Calculated properties

Calculations on Rh replacing Si (RhSi) in zircon (ZrSiO$_{4}$) (1 of 6 replaced) with DFT-LDA yield a net spin moment of the cell of 1 μB and a largest spin moment on one atom of 0.589 μB.
With DFT (PBEsol), we obtain for Pb substituting for In (site 3 of 4) in In4Al3As2Sb5 (Cm) (1 in 12) (remark: doubtful) a net spin moment of the cell of 0.395 μB and a largest spin moment on one atom of 0.041 μB.
With DD-RSH-CAM, we obtain for a neutral K monovacancy (VK) in rhombohedral K$_{3}$B$_{6}$O$_{10}$Cl (R3m) (60 atoms/cell) (remark: doubtful) a net spin moment of the cell of 1 μB.
Calculations on a neutral Sc monovacancy (VSc) in rhombohedral Na$_{2}$LiScCl$_{6}$ (R3) (40 atoms/cell) with r2SCAN meta-GGA yield a net spin moment of the cell of 3 μB and a largest spin moment on one atom of 0.483 μB.
Calculations on a neutral Mn monovacancy (VMn) in a sheet of MnTeMoO$_{6}$ (36 atoms/cell) with r2SCAN+rVV10 yield a net spin moment of the cell of 13 μB and a largest spin moment on one atom of 4.207 μB.
Calculations on Rh replacing Ir (RhIr) in rhombohedral Ca$_{4}$IrO$_{6}$ (R$\bar{3}$c) (1 of 4 replaced) with r2SCAN+rVV10 yield a net spin moment of the cell of 4 μB and a largest spin moment on one atom of 0.681 μB.
With WC, we obtain for Sc replacing Ca (ScCa) in monoclinic CaAl$_{2}$O$_{4}$ (P2$_{1}$/m) (1 of 4 replaced) a net spin moment of the cell of 1 μB and a largest spin moment on one atom of 0.469 μB.
With DFT (PBEsol), we obtain for Si replacing B (SiB) in orthorhombic Li$_{2}$B$_{2}$S$_{5}$ (Cmcm) (1 of 8 replaced) a net spin moment of the cell of 1 μB and a largest spin moment on one atom of 0.246 μB.
Calculations on a neutral Cl self-interstitial ($\mathrm{Cl_{i}}$) in monoclinic WCl$_{4}$ (C2/m) (40 atoms/cell) with rVV10 (remark: doubtful: the moment doesn't fit the electron count, so bands are partly filled on this k-mesh) yield a net spin moment of the cell of 0.750 μB and a largest spin moment on one atom of 0.176 μB.
Calculations on Mn replacing Cr (MnCr) in rhombohedral ScIn$_{2}$CrO$_{6}$ (R3) (1 of 4 replaced) with r2SCAN meta-GGA yield a net spin moment of the cell of 13 μB and a largest spin moment on one atom of 3.476 μB.
Calculations on Sn replacing Ga (SnGa) in tetragonal Ga$_{2}$Se$_{5}$ (I4/m) (1 of 8 replaced) with r2SCAN meta-GGA yield a net spin moment of the cell of 1 μB and a largest spin moment on one atom of 0.147 μB.
Calculations on As replacing Te (AsTe) (site 2 of 2) in rhombohedral BaSrTe$_{2}$ (R3m) (1 of 14 replaced) with r2SCAN+D4 yield a net spin moment of the cell of 1 μB and a largest spin moment on one atom of 0.608 μB.